## NbOBr2⁻ formation by electron attachment to gas-phase NbOBr3 with loss of a neutral bromine atom
B2GP-PLYP-D3(BJ)//ωB97X-D3(BJ) results
remark: not checked against measurements
thermochemical reaction threshold ΔE(0 K): 1.81 eV

## fragmentation pathway [CHClI]⁺ → CClI + [H]⁺ (gas phase)
ωB97M-V//ωB97X-D3(BJ) results
remark: not checked against measurements
dissociation energy D_0: 9.25 eV

## iPrOH adsorbed on bare β-Ga2O3(010), coverage 0.73 × 10¹⁴ cm⁻², molecular state
r2SCAN+rVV10 results
remark: the surface is metastable, as it has a lower form
E_ads (negative for stable adsorption): -2.12 eV

## dissociation step *Rh(C2H5)(PF3)2 → *Rh(PF3)2 + *C2H5 on the (111) facet of Rh
r2SCAN+rVV10//rev-vdW-DF2 results
remark: this method puts whole depositions too far uphill; the slab's lower magnetic state isn't used
reaction energy at infinite separation of the adsorbed species: 0.19 eV

## the gas-phase dissociative electron attachment e⁻ + nBuOH → CH3CH2CH2CH2O + H⁻, parent molecule: 1-butanol
B2GP-PLYP-D3(BJ)//ωB97X-D3(BJ) results
remark: not checked against measurements
thermochemical reaction threshold ΔE(0 K): 3.80 eV

## clean Si(001)-(2×1), reaction SiHCl3(g) → SiCl3* + H* (dissociative adsorption) at neighbouring atoms of two dimers in one row (bare Ge and bare Ge), 2.36 nm² simulation cell
transition-state theory on rev-vdW-DF2//r2SCAN+rVV10 results
remark: r2SCAN+rVV10 missed its lab check on barriers; a state with two lone dangling bonds may have a lower, spin-polarized form
log10(rate/s⁻¹) per free site from the gas at 1 Torr, 400 °C: 0.6
log10(rate/s⁻¹) per free site from the gas at 1 Torr, 600 °C: 0.8
log10(rate/s⁻¹) per free site from the gas at 1 Torr, 800 °C: 0.9
log10(rate/s⁻¹) per free site from the gas at 1 Torr, 1000 °C: 1.1
common logarithm of the rate constant in s⁻¹ for the adsorbed reactant to cross the barrier at 400 °C: 8.7
common logarithm of the rate constant in s⁻¹ for the adsorbed reactant to cross the barrier at 600 °C: 9.4

## O-deficient, Ca-doped monoclinic ZrO2 (P21/c), 3.12% of cation sites holding Ca and 1.56% of O sites empty for charge neutrality, fully relaxed Zr31CaO63 supercell, one special quasi-random structure
GGA-PBEsol results
remark: not checked against measurements
ε∞ (mean): 5.22

## one Ca atom on an ideal, vacancy-free InSe ML membrane (freestanding), adsorbed state, relaxed
r2SCAN+rVV10 results
remark: this method missed its lab check
out-of-plane distance from the center plane of the sheet: 4.22 Å

## gaseous Ir(Me-amd)2⁺, singlet, cation of: bis(N,N'-dimethylacetamidinato)iridium
r2SCAN-D4//ωB97X-D3(BJ) results
remark: a ground state's spin is unsure
singlet–triplet electronic energy gap (ET − ES): 0.24 eV

## rhombohedral Sr2Au6Ga3 (R-3c), after r2SCAN structural relaxation
LAK + Boltzmann transport with a constant mean free path results
remark: not checked against measurements
orbital MR (B ⊥ I, Bλ = 100 T nm, three-axis average): 4.3 %
orbital MR (B ⊥ I, Bλ = 1000 T nm, three-axis average): 82 %
longitudinal orbital MR ratio [ρ(B) − ρ(0)]/ρ(0) at Bℓ = 100 T nm, three-axis mean: 2.3 %
longitudinal orbital MR ratio [ρ(B) − ρ(0)]/ρ(0) at Bℓ = 1000 T nm, three-axis mean: 31 %

## clean W(110), reaction Ru(tmm)(CO)3 → Ru(tmm)(CO)2* + CO* (Ru(tmm)(CO)3 = tricarbonyl(trimethylenemethane)ruthenium) at a full inhibitor layer of 3-hexyne (bound by hexyne → C6H9* + ½ H2; 3.4 per nm²), at a gas pressure of 10 Pa, in a 1.48 nm² simulation cell
transition-state theory on optB88-vdW//r2SCAN+rVV10 results
remark: not checked against measurements; a higher saddle may lie on the way; with estimated vibrations
log10 of the net rate per site in s⁻¹ at 150 °C, ignoring competing reactions: -27.6
log10 of the net rate per site in s⁻¹ at 250 °C, ignoring competing reactions: -22.9
log10 of the net rate per site in s⁻¹ at 350 °C, ignoring competing reactions: -19.7

## MgO (magnesium oxide), P substituting for O, charge +2, spin 1/2, about C2 symmetry, nucleus: O with 6 Mg at 1.94 to 2.14 Å, 3.15 Å from the atom with the most spin, mean of 2 alike
DD-PBE0 on HSE06 geometries results
remark: this charge is never the stable one
¹⁷O hyperfine coupling (Axx + Ayy + Azz)/3: 1.69 MHz
A_dip(¹⁷O) (A∥ = A_iso + 2A_dip): 0.08 MHz
¹⁷O quadrupole coupling constant: 1.14 MHz
net spin within the atom's Voronoi cell: -0.002 electrons

## gas-phase dissociative electron attachment e⁻ + YCp → Y + Cp⁻
ωB97M-V//ωB97X-D3(BJ) results
remark: not checked against measurements; a ground state's spin is unsure; an atom's spin-orbit lowering may be too small
thermochemical reaction threshold ΔE(0 K): 2.27 eV

## Ta2Si (I4/mcm), randomly placed Si atoms on Ta sites, 6.2 per 100 lattice sites, or 9% of the Ta sites
GGA-PBEsol results
crystal density: 12.8 g cm⁻³
relative volume difference from the pristine crystal with the same number of sites (uncertain by 0.5 percentage points or more): -1.0 %

## unsupported 10-cation-layer slab model of the rutile (P42/mnm) TiO2 (001) surface, 4 adsorbed NH3 per face in a 2×2 cell (84 Å²)
LDA on r2SCAN+rVV10 geometries results
remark: not checked against measurements; these methods wrongly put other TiO2 phases below rutile
ΔE vs. bulk rutile (P42/mnm) + free NH3 at 0 K: 124.4 meV per cation

## zircon-type hafnium silicate, B substituting for Si, 0 charge state, S = 1/2, symmetry close to Cs
PBEsol on HSE06 geometries results
N↑ − N↓ summed over all B atoms: -0.01 electrons
N↑ − N↓ summed over all Hf atoms: -0.02 electrons
N↑ − N↓ summed over all O atoms: 1.04 electrons
N↑ − N↓ summed over all Si atoms: 0.00 electrons

## orthorhombic BaPtCd2 (Cmcm), geometry optimized at the r²SCAN level, axis convention a < c < b
r2SCAN with spin–orbit coupling + Boltzmann transport with a constant mean free path results
remark: the same calculation in r2SCAN missed its lab check; so anisotropic that a polycrystal's value can lie far from the mean
Hall carrier concentration nH at 295 K (from the magnitude of the mean RH): 3.93 ×10²² cm⁻³
Hall mobility per nm of mean free path at 295 K: 0.772 cm² V⁻¹ s⁻¹

## α-alumina, C substituting for Al neighboring an Al vacancy, charge state -2
r²SCAN results
remark: such values missed their lab check, which had only other elements
Al 2p EB(defective) − EB(pristine) in the initial-state picture for an atom 1.6 Å from the defect centre: -0.48 eV

## bare RuAl(110), surface Al atom (bonded to 6 Ru and Al, and to O of the adsorbate; 0.2 Å above the adsorbate-free surface's top heavy atom) beside reacted RuO4 (split into O2Ru (on Al and Ru) and 2 × O (on Al and Ru)), coverage 1.00 per nm²
r2SCAN+rVV10 results
remark: other products may be lower
shortest Al–Ru bond length: 2.50 Å
d_max(Al–Ru): 2.74 Å
internuclear distance of the aluminum-aluminum bond: 2.99 Å
Al–O(ads) bond length: 1.86 Å

## gas-phase dissociative ionization e⁻ + SiH2(NEt2)2 → SiH2(NEt2) + NEt2⁺ (rearranged) + 2 e⁻
r2SCAN-D4//ωB97X-D3(BJ) results
remark: not checked against measurements
thermochemical reaction threshold ΔE(0 K): 8.81 eV

## gas-phase dissociative ionization e⁻ + SiH2(NHMe2) → SiH(NHMe2) + H⁺ + 2 e⁻
PBE0-D3(BJ)//ωB97X-D3(BJ) results
remark: not checked against measurements
thermochemical reaction threshold ΔE(0 K): 16.81 eV

## dissociation step [La(OH)2(H2O)6]⁺ = [La(OH)3(H2O)5] + H⁺ (aqueous)
PBE0-D3(BJ)/SMD//B3LYP-D4 with 12 explicit outer waters results
remark: the same calculation in ωB97M-V/SMD missed its lab check; the method's mean absolute error on like measurements is 2.2 log units
acid dissociation constant (pKa) at 25 °C: 10.8

## gas-phase protolysis Mo(CH2CHCH2)Cp(CO)2 + HCOOH → Mo(CH2CHCH2)(HCOO)(CO)2 + CpH
transition-state theory with Eckart tunneling on r2SCAN-D4//ωB97X-D3(BJ) results
remark: the same calculation in ωB97M-V missed its lab check on rates; part of the path wasn't followed, so the barrier may be higher
log10 rate constant (cm3 molecule-1 s-1, 100 °C, high-P limit): -31.9
log10 rate constant (cm3 molecule-1 s-1, 200 °C, high-P limit): -28.4
log10 rate constant (cm3 molecule-1 s-1, 300 °C, high-P limit): -26.0
log10 rate constant (cm3 molecule-1 s-1, 400 °C, high-P limit): -24.3

## thermal ALD of Mo on Mo(110) from Mo(PF3)6, then H2, doses: 10 Pa for 2 s then 100 Pa for 10 s, with 5 s purges
a mean-field microkinetic model on RPBE//rev-vdW-DF2 (worse than guessing on published processes) results
remark: this model missed its lab check; no growth of Mo; that may be false, as this functional puts deposition too far uphill
net number of Mo atoms deposited per unit area per cycle at 100 °C: 0.00 atoms/nm²
net number of Mo atoms deposited per unit area per cycle at 200 °C: 0.00 atoms/nm²
net number of Mo atoms deposited per unit area per cycle at 300 °C: 0.00 atoms/nm²
net number of Mo atoms deposited per unit area per cycle at 400 °C: 0.00 atoms/nm²

## gaseous RhCl2⁻, triplet, anion of: rhodium dichloride
ωB97X-D3(BJ) results
distance from the rhodium centre to a ligand chlorine atom: 2.314 Å
angle between two Rh–Cl bonds: 179 °

## AlAs (aluminum arsenide), Se substituting for As, BTE-RTA, T = 300 K, q = +1, n_def = 1e20 cm⁻³, carrier-phonon scattering not included
PBEsol (partly with r2SCAN force constants) + T-matrix and Boltzmann transport results
remark: the same calculation in r2SCAN missed its lab check on dopants that give free carriers; the defect's scattering is probably a little low; the change in the bonds probably reaches beyond the atoms calculated
upper cutoff frequency for 50% of the cumulative phonon thermal conductivity: 2.0 THz
phonon MFP at 50% thermal conductivity accumulation: 300 nm

## amorphous Si3N4, reaction Si-N + HF → Si-F + H-N of one molecule with one Si-N bond, mean over 3 typical bonds
rev-vdW-DF2 on r2SCAN+rVV10 geometries results
remark: the same calculation in r2SCAN+rVV10 missed its lab check on reaction energies; a learned potential made the glass; many such bonds gave no path; at some sites the attacked bond doesn't fully break
energy change on reaction, starting from the free gas and the gas-free glass (negative when favoured): 0.17 eV

## otherwise H-covered Si(110), reaction SiH3CH3(g) → SiH2CH3* + H* (dissociative adsorption) at two bonded surface atoms (bare Si and bare Si), 1.25 nm² cell
transition-state theory on HSE06-D3(BJ)//r2SCAN+rVV10 with a CCSD(T) cluster correction results
remark: r2SCAN+rVV10 missed its lab check on barriers
common logarithm of the rate constant in s⁻¹ for the adsorbed reactant to cross the barrier at 800 °C: 10.0
common logarithm of the rate constant in s⁻¹ for the adsorbed reactant to cross the barrier at 1000 °C: 10.4

## polar o-Hf0.5Zr0.5O2 with 6.25% of the cations replaced by Sc and 1.56% of the O sites left vacant as compensation, (001) thin film under 0% biaxial strain, one quasirandom Hf15Zr15Sc2O63 supercell
GGA-PBEsol results
remark: not checked against measurements
a-axis length: 5.233 Å
lattice constant b: 5.034 Å
c lattice parameter: 5.066 Å

## fluorinated ZnO(10-10) in the wurtzite structure, 11.9×10¹⁴ F/cm², ligand transfer F* + SiCl4 → Cl* + SiFCl3, which hands Cl to a top Zn atom (originally bonded to 4 F and 1 O; already with 1 Cl in place of as many F), in-plane supercell area: 1.34 nm2
transition-state theory on RPBE//r2SCAN+rVV10 results
remark: r2SCAN+rVV10 missed its lab check on barriers; the surface is metastable, as it has a lower form
log10(rate/s⁻¹) per free site, from the gas at 1 Torr and 150 °C: -15.0
log10(rate/s⁻¹) per free site, from the gas at 1 Torr and 250 °C: -11.9
log10(rate/s⁻¹) per free site, from the gas at 1 Torr and 350 °C: -9.9

## CH3NCH2 adsorbed on the Si-terminated C54-TiSi2(111) surface precovered with 8.8 Si atoms/nm², periodic surface cell of 1.36 square nanometres
rev-vdW-DF2 results
minimum bond length from adsorbed-species carbon to surface silicon: 1.94 Å
minimum bond length from adsorbed-species nitrogen to surface silicon: 1.91 Å
length of the C–H bond in the adsorbed state: 1.10 Å
d_max(C-N) within the adsorbate: 1.51 Å

## surface of dried amorphous SiO2, with exposed Si atoms under strain and 1.4 free OH per square nanometre, C atom (in C3H7Cl2Si; bonded to 2 H, C and Si) of reacted Si(nPr)Cl3 (split into C3H7Cl2Si (on O) and Cl (on Si)), surface coverage 0.69 nm⁻²
PBEsol ΔSCF on r2SCAN+rVV10 geometries results
remark: not checked against measurements; one small patch, and a learned potential made the glass; the surface is metastable, as it has a lower form; other products may be lower
core-level C 1s binding-energy shift (relative to C bonded to 2 H, C and Si in gaseous Si(nPr)Cl3): -0.53 eV